Crystal; Symmetry; System; Functional; Remark; Result
a-InGaZnO₄ at a low density of 5.24 g/cm³; -; "O atom (bonded to 2 Ga and 1 Zn; 3.49 Å from the defect) at interstitial H (charge -1; as H on metal; nearest metals Zn at 1.7 Å, Zn at 1.8 Å, Zn at 2.9 Å, In at 3.0 Å and Ga at 3.6 Å)"; LAK on r²SCAN geometries; "such values missed their lab check; a learned potential made the glass; usually not the lowest form at this charge; includes a lasting rearrangement of the glass"; C_Q(¹⁷O) 4.78 MHz
near-surface diffusion of atomic N into the Rh(111) slab; -; adsorbed nitrogen at 5.3 atoms per nm² (3 per cell), only the most loosely bound atom leaving the adlayer, from its most favorable surface site to its most favorable site at most 2.15 Å below the surface; rev-vdW-DF2; not checked against measurements; "overall electronic energy barrier (w/o ZPVE) 1.96 eV; ZPE-corrected barrier minus uncorrected barrier -0.01 eV; rate prefactor ν at 300 °C 6.6e+12 s⁻¹"
ordered Hf₀.₅Zr₀.₅O₂; Pc, #7; interstitial B (Bᵢ) diffusion, an ordered alloy, path: the lowest for long-range travel along one line, charge +3; DFT (PBEsol); "a rival form or path lies close; not checked against measurements"; "lowest principal component of the activation elastic dipole tensor, transition state minus the orientation average of the ground state (positive if the crystal expands) -7.5 eV; middle eigenvalue of ΔP = P_saddle − ⟨P_ground state⟩, with ⟨ ⟩ the average over orientations (positive for lattice expansion) -0.8 eV; highest principal value of the activation elastic dipole tensor (saddle point minus orientation-averaged ground state, positive for expansion) 6.0 eV"
the reaction MoO2(CH3)Br* + H* → MoO2Br* + CH4* on Mo(110); -; -; r²SCAN+rVV10//rev-vdW-DF2; this method puts whole depositions too far uphill; reaction energy with each species adsorbed separately 0.67 eV
diamond cubic Si; Fd-3m, #227; interstitial Y atom, most favourable atomic arrangement for each defect charge; HSE06 hybrid DFT; the spin is unsure; "(+2/+1) charge transition level above the VBM at -1.5% hydrostatic volume change 0.585 eV; (+2/+1) charge transition level above the VBM at +1.5% hydrostatic volume change 0.630 eV; thermodynamic transition level +2/+1 above the valence band edge for -2% biaxial strain on (001), in the most stable defect orientation 0.443 eV; thermodynamic transition level +2/+1 above the valence band edge for +2% biaxial strain on (001), in the most stable defect orientation 0.497 eV; CTL (+2/+1) from the valence band edge at -1% strain, [110] uniaxial loading, most favourable orientation 0.520 eV; CTL (+2/+1) from the valence band edge at +1% strain, [110] uniaxial loading, most favourable orientation 0.564 eV"
P42/nmc-phase Hf₀.₅Zr₀.₅O₂ whose cation sites are 3.12% Zn and whose O sites are 1.56% vacant, the vacancies compensating the dopant; -; coherent with the (111) plane of the polar phase at 0% biaxial strain, in its own most stable orientation, one SQS supercell (Zr₁₆Hf₁₅ZnO₆₃); r²SCAN+rVV10; not checked against measurements; ⟨ε∞⟩ 4.88
aqueous conversion of H₃PO₄ and B(OH)₂(NHSiH₃) into SiH₃(NH₂) and P(O)(OH)₂(OB(OH)₂); -; un-ionized molecules at 1 M in pure water, without explicit solvation; ωB97M-V/SMD//B3LYP-D4; checked against only a few measurements; "ΔG_rxn at 25 °C -9.1 kJ/mol; reaction energy (electronic, no ZPE or thermal corrections) -10.4 kJ/mol"
beta-Si₃N₄; P6₃/m, #176; C substitutional on N adjacent to a vacancy on the N sublattice, charge -1, spin 1/2, on the N site with 3 Si at a mean 1.73 Å and the N site with 3 Si at a mean 1.74 Å, about Cs symmetry, nucleus: Si with 2 N at 1.77 Å and 1 C at 1.78 Å, 3.0 Å from the atom with the most spin; HSE06 hybrid DFT; the isotropic part lacks core polarization; "²⁹Si principal hyperfine coupling constant (smallest in magnitude) -242 MHz; median-magnitude eigenvalue of A(²⁹Si) -242 MHz; largest-magnitude principal value of the ²⁹Si hyperfine tensor -283 MHz"